Simulation summary

r²SCAN on HSE06 geometries run on monoclinic ZrO2 (P21/c), N on O's site next to a vacancy of O, charge 0, spin 1/2, on the O site with 4 Zr at a mean 2.21 Å and the O site with 3 Zr at a mean 2.09 Å, about C1 symmetry, nucleus: Zr with 7 O at 2.06 to 2.28 Å, 3.39 Å from the atom with the most spin (remark: not checked against measurements) finished: ⁹¹Zr quadrupole coupling constant CQ = -26.2 MHz
DD-PBE0 on HSE06 geometries run on ordered Hf₀.₅Zr₀.₅O₂ (#7), pair made of interstitial O and interstitial O, polar orthorhombic phase, Hf and Zr in alternate (001) planes, charge +1, spin 1/2, about C1 symmetry, nucleus: Zr with 7 O at 2.04 to 2.25 Å, 2.18 Å from the atom with the most spin (remark: this charge is never the stable one) finished: ⁹¹Zr quadrupole coupling constant CQ = -30.6 MHz, Voronoi atomic spin population ρ = -0.003 electrons